DFT results

r2SCAN+U gives RuCoAgF<sub>6</sub> [P-31c] an EFG V<sub>zz</sub> (Ag) of -2.61 ×10²¹ V/m², an EFG asymmetry (Ag) of 0.00, an EFG V<sub>zz</sub> (Co) of 9.35 ×10²¹ V/m², an EFG asymmetry (Co) of 0.00, a Co quadrupolar coupling magnitude of 95.0 MHz and a highest Co NQR frequency of 20.3 MHz.
r²SCAN gives Cd<sub>2</sub>K<sub>3</sub>SbO<sub>6</sub> [C2/m] an EFG V<sub>zz</sub> (Cd) of 7.90 ×10²¹ V/m², an EFG asymmetry (Cd) of 0.12, an EFG V<sub>zz</sub> (Sb) of 2.06 ×10²¹ V/m², an EFG asymmetry (Sb) of 0.10, a Sb quadrupolar coupling magnitude of 27.1 MHz and a highest Sb NQR frequency of 8.10 MHz.
r²SCAN predicts that AlGa<sub>2</sub>Ta [I4/mmm] has an EFG V<sub>zz</sub> (Ta) of -13.8 ×10²¹ V/m², an EFG asymmetry (Ta) of 0.00, a Ta quadrupolar coupling magnitude of 1058 MHz, a highest Ta NQR frequency of 227 MHz, an EFG V<sub>zz</sub> (Ga) of -3.97 ×10²¹ V/m² and an EFG asymmetry (Ga) of 0.00.
r²SCAN predicts that GaAu<sub>2</sub>Mg [P6<sub>3</sub>/mmc] has an EFG V<sub>zz</sub> (Mg) of -0.31 ×10²¹ V/m², an EFG asymmetry (Mg) of 0.00, a Mg quadrupolar coupling magnitude of 1.47 MHz, a highest Mg NQR frequency of 0.441 MHz, an EFG V<sub>zz</sub> (Ga) of 12.4 ×10²¹ V/m² and an EFG asymmetry (Ga) of 0.00.
r²SCAN gives SrSn2F11 [Cmmm] an EFG V<sub>zz</sub> (Sr) of -1.02 ×10²¹ V/m², an EFG asymmetry (Sr) of 0.47, a Sr quadrupolar coupling magnitude of 7.53 MHz, a highest Sr NQR frequency of 1.23 MHz, an EFG V<sub>zz</sub> (Sn) of 19.4 ×10²¹ V/m² and an EFG asymmetry (Sn) of 0.09.
r²SCAN gives Ag<sub>2</sub>Si<sub>2</sub>O<sub>5</sub> [Pbcn] an EFG V<sub>zz</sub> (Ag) of -8.80 ×10²¹ V/m², an EFG asymmetry (Ag) of 0.55, an EFG V<sub>zz</sub> (Si) of -2.35 ×10²¹ V/m² and an EFG asymmetry (Si) of 0.18.
r2SCAN+rVV10 predicts that Rb2KSbBr6 [P21/c] has an EFG V<sub>zz</sub> (Rb) of -1.81 ×10²¹ V/m², an EFG asymmetry (Rb) of 0.50, a Rb quadrupolar coupling magnitude of 5.83 MHz, a highest Rb NQR frequency of 3.03 MHz, an EFG V<sub>zz</sub> (K) of 0.60 ×10²¹ V/m² and an EFG asymmetry (K) of 0.25.
r²SCAN predicts that CaRhIn2 [Cmcm] has an EFG V<sub>zz</sub> (Ca) of -2.88 ×10²¹ V/m², an EFG asymmetry (Ca) of 0.94, a Ca quadrupolar coupling magnitude of 2.85 MHz, a highest Ca NQR frequency of 0.551 MHz, an EFG V<sub>zz</sub> (Rh) of 4.40 ×10²¹ V/m² and an EFG asymmetry (Rh) of 0.16.